Computed values

With HSE06, we obtain for La6AsP3Se2 in C2 a calculated bandgap energy of 0.00 eV.